crystal, symmetry, case, functional, remark, result
monoclinic Ga2O3, -, "Li_i-Zn_Ga complex, charge +2, spin 1, on the Ga site with 4 O at a mean 1.84 Å, about Cs symmetry, nucleus: Ga with 4 O at 1.82 to 1.86 Å, 3.25 Å from the atom with the most spin, mean of 2 alike", PBEsol on HSE06 geometries, the isotropic part lacks core polarization, isotropic hf interaction constant a of ⁶⁹Ga -12.5 MHz; axial hyperfine coupling constant b of ⁶⁹Ga (with A∥ = a + 2b) 0.37 MHz
wurtzite GaN, P63mc, "Sn_Ga-Li_Ga complex, charge 0, spin 1/2, about C1 symmetry, nucleus: Li with 4 N at 1.94 to 2.34 Å, part of the defect, 2.34 Å from the atom with the most spin", HSE06, -, smallest-magnitude principal component of the ⁷Li HFC tensor 1.41 MHz; A(⁷Li) principal value (middle in magnitude) -7.56 MHz; ⁷Li A-tensor eigenvalue with the largest absolute value -7.65 MHz
amorphous Ga-Zn-O with Ga:Zn = 1:1, -, "O atom (bonded to 2 Ga and 1 Zn; 3.47 Å from the defect) at interstitial H (charge -1; as H on metal; nearest metals Zn at 1.7 Å, Zn at 1.7 Å, Ga at 3.1 Å, Ga at 3.2 Å and Ga at 3.4 Å)", HSE06 on r²SCAN geometries, such values missed their lab check; a learned potential made the glass; usually not the lowest form at this charge, oxygen-17 quadrupolar coupling C_Q 4.33 MHz
bare AlN(10-10), -, "ordered monolayer of the thiol C4H10S (R-SH → RS* + H*, R = butyl, H* on a surface anion), 2.59 molecules per nm², 2 per cell", BEEF-vdW on rev-vdW-DF2 geometries, this kind of calculation missed its lab check; such changes were mostly too negative, "ΔWF upon coating (vacuum-level offset, band bending not included) -0.75 eV"